Calculated properties

Calculations on ordered NbW1.5Mo1.5 [Immm] with r²SCAN yield a states at Fermi level with spin-orbit coupling of 0.42 per eV per atom.
With r²SCAN, we obtain for B6Ta5 [Cmmm] a colour CIELAB (L*) of 78, a colour CIELAB (a*) of 1, a colour CIELAB (b*) of 6 and a colour CIELAB (C*) of 6.
With r²SCAN, we obtain for CaZnAl2 [Cmcm] a mean Bader basin volume (Ca) of 14.3 Å³, a mean Bader basin volume (Zn) of 25.9 Å³ and a mean Bader basin volume (Al) of 20.5 Å³.
With r²SCAN, we obtain for AgS3SrY [Pnma] an energy above hull of 25 meV/atom, a cohesive energy of 4.80 eV/atom and a density of 4.48 g/cm³.
Calculations on Al2C2HfNb3 [P3m1] with r²SCAN yield a computed band gap with spin-orbit coupling of 0.00 eV.
With r²SCAN, we obtain for CdF16H4Sb2 [P-1] a r2SCAN gap without the coupling of 5.49 eV.
Calculations on Hf2Ru3Sc [P4/mmm] with r²SCAN yield a states at Fermi level with spin-orbit coupling of 0.31 per eV per atom and a cohesive energy with spin-orbit coupling of 6.54 eV/atom.
With r²SCAN, we obtain for O3SrTa [P4/mbm] a resistivity times mean free path along worst axis of 15.1 ×10⁻¹⁶ Ω m².